Simulation summary

| crystal | symmetry | system | functional | remark | result |
|---|---|---|---|---|---|
| a-InGaZnO4 surface at a coverage of 6.9 OH/nm² | - | band of the torsion of OH bonded to Ga (one mode per cell) at the reacting site before the step O-H* + WF6 → O-WF5* + HF, slab model with a cell area of 1.2 nm² | PBEsol | not checked against measurements; one small patch, and a learned potential made the glass | IIR per cell (E ⊥ surface) 0.2 km/mol |
| Co substituting for Si at the coincidence interface of tetragonal WSi2(110) with Ti-terminated TiN(111) | - | Γ = 1/0.71 atoms/nm², 4:9 interface supercell, twisted by 0.2°, TiN lattice strained 1.2% and 0.4% | r²SCAN | this method missed its lab check; an idealized interface, with no sites tried inside the TiN; may not be fully relaxed; the conductor would break within itself first | effect of solute on work of separation, per solute atom, Rice-Wang (positive = cohesion-enhancing, negative = embrittling), WSi2-side fracture surface carrying the solute -0.72 eV; change in interfacial work of separation ΔW_sep per area, solute on the WSi2 side after fracture -0.16 J/m2 |
| tetragonal TiSrO3 | - | vanadium substitutional on titanium, charge state +1 | r²SCAN | such values missed their lab check | O 1s EB(defective) − EB(pristine), initial state only, single atom, 3rd highest value of 3 kinds of site at 1.8 Å from the defect centre 0.57 eV; initial-state O 1s core-level binding energy shift relative to the pristine crystal for an atom 1.8 Å from the defect center (2nd highest value among 3 inequivalent site types at that distance) 0.64 eV; O 1s binding energy shift from the defect-free crystal in the initial-state approximation, for one atom 1.8 Å from the defect centre (highest value of 3 site types at this distance) 0.70 eV; O 1s BE(defective) − BE(pristine), initial state only, 2-atom mean for the lower-valued of 2 kinds of site at 2.0 Å from the defect centre 0.08 eV; initial-state ΔEB(O 1s) w.r.t. perfect crystal (one atom at r = 2.0 Å from defect center, higher-valued of 2 site types at this r) 0.14 eV; initial-state O 1s core-level binding energy shift relative to the pristine crystal for an atom 4.3 Å from the defect center 0.10 eV |
| Aurivillius-phase SrBi2Ta2O9 | Cmc21 | N on O's site, on the 8b site with 1 Ta neighbours at a mean 1.89 Å, in the growth that favours it most, with chemical potentials relative to the elements of -1.03 eV for N and -2.25 eV for O | r²SCAN with HSE06 band edges | an unsure finite-size correction; not checked against measurements | formation energy (charge +5, Fermi level at VBM) -6.16 eV |
| intermetallic Ni2Al3 | P-3m1, No. 164 | cadmium diffusion via vacancies, starting from Cd_Ni + V_Ni, lowest-energy pair with Cd moved to the Al site | r²SCAN | - | μ(Cd) in the lowest-energy state 0 μ_B; relaxation volume in the lowest-energy state 9.5 Å^3; minimum Cd-Al distance in the ground state 2.68 Å; minimum Cd-Ni distance in the ground state 2.72 Å |
| hydroxylated α-Al2O3(0001) surface with 15.3 bridging OH groups per nm² | - | band of the O-H stretch of OH bonded to two Al (one mode per cell) at the reacting site after the step O-H* + (O)2HfCl2* → (O)3HfCl* + HCl (earlier: HfCl4 binds at O-H and loses Cl as HCl, then the grafted group loses Cl as HCl to another O-H), slab model with a cell area of 1.4 nm² | PBEsol | such values missed their lab check in r2SCAN+rVV10; the product may have lower forms | harmonic frequency 3714 cm⁻¹ |
| Co(acac)2 adsorbed on Si-terminated CoSi2(111) precovered with 6.1 Co per nm² | - | 1.49 nm² cell, acac: acetylacetonate | optB88-vdW//rev-vdW-DF2 | the same calculation in rev-vdW-DF2 missed its lab check on clean surfaces | binding energy to the surface (negative if bound) -3.31 eV; weakening of adsorption relative to the clean surface (positive if weaker) -1.32 eV |
| hexagonal La2O3 | P-3m1 | Zr on La's site, charge 0, spin 1/2, about Cs symmetry, nucleus: La with 7 O at 2.32 to 2.79 Å, 3.72 Å from the atom with the most spin | HSE06 | this charge is never the stable one | N↑ − N↓ in the atom's Voronoi cell 0.008 electrons; atomic s spin population ρs (PAW sphere) 0.001 electrons; atomic d spin population ρd (PAW sphere) 0.004 electrons; f component of the site's PAW-sphere spin magnetisation 0.002 electrons |
| wurtzite AlN | P6_3mc, No. 186 | As_Al, total magnetization (μB): 1 for q = +1, 0 for q = 0 | HISS | one charge is never the lowest (negative U); such values missed their lab check | vertical emission energy for radiative capture of an electron by the defect in charge state +1 1.66 eV; vertical defect-to-conduction-band transition energy, initial charge 0 4.80 eV; vertical transition energy for radiative hole capture, initial charge state 0 1.82 eV; vertical photoionization energy for hole emission from charge state +1 4.95 eV |
| hafnon (HfSiO4) | - | interstitial antimony (Sb_i) diffusion, path: the lowest for long-range travel along one line, charge +3 | r²SCAN | a rival form or path lies close; not checked against measurements | minimum eigenvalue of ΔPij = Pij(saddle) − ⟨Pij(ground state)⟩, averaged over orientations, P being the elastic dipole tensor (positive for expansion) -6.9 eV; middle principal value of the elastic dipole difference between the transition state and the orientational average of the ground state, positive for expansion -5.7 eV; maximum eigenvalue of the elastic dipole difference P_saddle − ⟨Pgs⟩, with ⟨ ⟩ the average over orientations (positive = expansive) 0.0 eV |
| H-occupied O vacancy in amorphous In-Hf oxide with In:Hf = 5:1 | - | - | HSE06 (relaxed in HSE06) | a learned potential made the glass; not checked against measurements; in r2SCAN it would probably ionise first at some sites | standard deviation over sites of the lowest single-hop barrier, charge +1, from H on metal to a hydroxyl 0.34 eV |
| yttrium aluminum nitride (YAl3N4) | Cm, No. 8 | Ba_Y, ordered alloy | HSE06 | - | nearest-neighbour Ba–N distance, charge state +1 2.30 Å; magnitude of the Ba displacement from its lattice site for defect charge +1 0.33 Å; nearest-neighbour Ba–N distance, charge state 0 2.31 Å; magnitude of the Ba displacement from its lattice site for defect charge 0 0.28 Å; nearest-neighbour Ba–N distance, charge state -1 2.35 Å; magnitude of the Ba displacement from its lattice site for defect charge -1 0.12 Å |
| gaseous CCl3I | - | name: trichloroiodomethane | binary-encounter-Bethe (BEB) theory on G0W0 levels//ωB97X-D3(BJ) | this method missed its lab check | maximum of the total ionization cross section σ_ion(E) for electron collisions 17.2 Å² |
| a single Ir adatom on diamond(111), with one H on each top C atom | - | - | r²SCAN+rVV10 | this method missed its lab check on barriers; it has partly or wholly broken a bond of the surface | minimum activation energy for surface diffusion by hopping 1.306 eV |
| wurtzite GaN | P63mc | Si on Ga's site next to interstitial H, net spin 1 μB at charge +1 and 0 μB at charge 0 | DD-r²SCAN | one charge is never the lowest (negative U); the pair isn't bound at some charges; such values missed their lab check | Franck–Condon shift dFC in charge state +1, from the geometry of charge state 0 1.13 eV; dimensionless Huang–Rhys coupling constant S for the defect relaxing in charge state +1 from its charge 0 geometry 22; effective phonon frequency ħΩ for charge state +1 in the +1/0 configuration coordinate diagram 48 meV; Franck–Condon shift dFC in charge state 0, from the geometry of charge state +1 1.35 eV; dimensionless Huang–Rhys coupling constant S for the defect relaxing in charge state 0 from its charge +1 geometry 21; effective phonon frequency ħΩ for charge state 0 in the +1/0 configuration coordinate diagram 64 meV |
| iridium silicide (IrSi) | Pnma, No. 62 | Br_i, minimum-energy configuration, Br_Si plus kicked-out Si, Br coordination 6 Ir + 3 Si, off-lattice host Si | r²SCAN | - | lowest of the three local vibrational mode energies of Br (host atoms fixed) 20 meV; intermediate ħω of the three localized Br modes in a rigid host lattice 21 meV; highest of the three localised-mode energies of bromine (frozen host) 24 meV |
| wurtzite ZnO | P63mc | interstitial B, charge +3, no free-carrier scattering, 1e20 defects/cm³, averaged over directions | HSE06 (partly with r²SCAN force constants) + T-matrix and Boltzmann transport | the same calculation in r2SCAN missed its lab check on dopants that give free carriers; the defect's scattering is probably a little low; rough, as an atom is too loosely held to be harmonic | lattice thermal conductivity κL at 300 K for a boundary mean free path of 20 nm 7.15 W/(m K); lattice thermal conductivity κL at 300 K for a boundary mean free path of 100 nm 10.6 W/(m K); lattice thermal conductivity κL at 300 K for a boundary mean free path of 1000 nm 13.6 W/(m K) |
| CH3CCH adsorbate on Rh(100) | - | - | rev-vdW-DF2 | this method missed its lab check on binding energies | adsorption free energy in the harmonic approximation at 200 °C and 10 Pa -2.01 eV; adsorption free energy in the harmonic approximation at 300 °C and 10 Pa -1.75 eV; adsorption free energy in the harmonic approximation at 400 °C and 10 Pa -1.48 eV |
| uncoated TiN(100) substrate | - | ordered monolayer of the thiol C12H23F3S (R-SH → RS* + ½ H2, R = 12,12,12-trifluorododecyl) | r²SCAN+rVV10 on rev-vdW-DF2 geometries | this kind of calculation missed its lab check | grafting density giving the lowest per-molecule energy (of 3.2, 3.74 and 4.48) 4.48 molecules/nm² |
| aqueous [WOCl2(OH)2(H2O)]⁻ | - | distorted octahedral, doublet | B3LYP-D4/C-PCM with no outer waters | - | length of the shortest W–Cl bond 2.447 Å; longest W–Cl bond 2.460 Å; bond length R(W–O_oxo) 1.721 Å; bond distance between tungsten and the hydroxyl oxygen 1.972 Å; W–O(H2O) bond length 2.428 Å |
| indium gallium oxide (amorphous, 3 In per 1 Ga) | - | In atom (bonded to 6 O at 2.08 to 2.52 Å), melt-quench model no. 7, without defects | r²SCAN with semicore states | such values missed their lab check, which had only other elements; a learned potential made the glass | ¹¹⁵In quadrupole coupling C_Q (eQV_zz/h) -155 MHz |
| indium gallium oxide (amorphous, 2 In per 1 Ga) | - | In atom (bonded to 6 O; to 5 O without the defect; 2.80 Å from the defect) at interstitial H (charge -1; as a hydroxyl; nearest metals Ga at 2.5 Å, In at 2.7 Å, In at 2.8 Å, In at 3.0 Å and In at 3.1 Å) | LAK on r²SCAN geometries | such values missed their lab check, which had only other elements; a learned potential made the glass; it may ionize in a larger cell; metals trap two of the electrons, and in HSE06 such forms are almost never as stable as charge +1; includes a lasting rearrangement of the glass | ¹¹⁵In quadrupole coupling C_Q (eQV_zz/h) -197 MHz |
| the reaction H2* → 2 H* on Al/Ir-terminated IrAl(110) precovered with 8.8 Cl per nm² | - | 1.02 nm² cell | harmonic transition-state theory on rev-vdW-DF2 | this method missed its lab check on clean surfaces' barriers; the surface itself rearranges; the barrier may be too low, as DFT didn't follow the whole path | log10 of the reverse rate coefficient in s⁻¹ per surface site at 300 °C, for unit coverages of the reacting species -2.2 |
| surface reaction RuH2(PF3)2_ads → RuH(PF3)2_ads + H_ads on RuAl(110), Al/Ru termination | - | - | RPBE//rev-vdW-DF2 | a bond is so stretched that an adsorbate may be little more than its pieces; a ligand is bound by another atom than usual | activation energy from the adsorbed reactant 0.21 eV |
| bare WC(0001), ending in W | - | ordered monolayer of the amine C10H6F17N (R-NH2 → RNH2*, R = 1H,1H,2H,2H-perfluorodecyl), packing density 2.28 molecules/nm², 1 per supercell | r²SCAN+rVV10 on rev-vdW-DF2 geometries | not checked against measurements | SAM formation energy per molecule vs the unfunctionalized surface and gas-phase precursor (negative if exothermic) -2.16 eV; WF of the uncoated surface 5.15 eV |
| titanium silicide (TiSi2) | Fddd, No. 70 | Sb_Si | PBEsol on r²SCAN geometries | not checked against measurements | heat of solution of antimony (references: bulk Sb and bulk Si) 1.12 eV |
| sulfur segregated at the Cu(111)∥Mo(110) coincidence interface | - | lowest-energy site, 1 solute per 1.11 nm², 10:8 coincidence of surface cells, 5.3° rotation, Mo strained 0.3% and -1.7% | r²SCAN | an idealized interface, with no sites tried inside the Mo | shortest S-Cu distance from the solute 2.33 Å; shortest S-Mo distance from the solute 2.43 Å; Bader charge on the S solute atom -0.89 e; Voronoi atomic volume of segregated S 13.1 Å^3 |
| amorphous In-Ga-Zn-O (In:Ga:Zn = 2:1:3) | - | In atom (bonded to 5 O; to 6 O without the defect; 2.56 Å from the defect) at an O vacancy holding two H (charge +2; as one H on metal and a hydroxyl; the missing O was bonded to 3 In and 1 Zn; nearest metals In at 2.1 Å, In at 2.1 Å, Zn at 2.5 Å, In at 2.6 Å and Zn at 3.2 Å) | r²SCAN | such values missed their lab check, which had only other elements; a learned potential made the glass | ¹¹⁵In quadrupole coupling C_Q (eQV_zz/h) -272 MHz; quadrupolar asymmetry 0.64 |
| monoclinic HfO2 | P2_1/c, No. 14 | Sc_Hf-Cu_i pair, total magnetization (μB): 1 for q = +1, 0 for q = 0 | DD-r²SCAN | such values missed their lab check | vertical emission energy for radiative capture of an electron by the defect in charge state +1 1.71 eV; vertical defect-to-conduction-band transition energy, initial charge 0 4.87 eV |
| tantalum silicide (TaSi2) | P6_222, No. 180 | C40-type structure, tensile axis [10-10], uniaxial stress state | r²SCAN | - | transverse strain perpendicular to the loading direction and to [-12-10] at 15% tensile strain -2.2 %; transverse strain perpendicular to the loading direction and to [-12-10] at 17.5% tensile strain -2.8 % |
| gaseous Ta(NtBu) | - | name: (tert-butylimido)tantalum | G0W0@ωB97X-D3(BJ)//ωB97X-D3(BJ) | not checked against measurements | electron binding energy of occupied level 7, numbered downward from the highest with degenerate levels taken together 13.1 eV; electron binding energy of occupied level 8, numbered downward from the highest with degenerate levels taken together 13.9 eV; electron binding energy of occupied level 9, numbered downward from the highest with degenerate levels taken together 15.2 eV; electron binding energy of occupied level 10, numbered downward from the highest with degenerate levels taken together 15.4 eV; electron binding energy of occupied level 11, numbered downward from the highest with degenerate levels taken together 17.6 eV; electron binding energy of occupied level 12, numbered downward from the highest with degenerate levels taken together 22.3 eV |
| Si-I | - | Sn_Si-Cu_i pair, charge 0, spin 1/2, about C2v symmetry, nucleus: Si with 4 Si at 2.36 to 2.38 Å and 1 Cu at 2.77 Å, 2.77 Å from the atom with the most spin | PBEsol on HSE06 geometries | probably depends on the cell's size; the isotropic part lacks core polarization | ²⁹Si Fermi contact term -26.8 MHz; silicon-29 dipolar hyperfine coupling constant (A∥ − A_iso)/2 -0.10 MHz |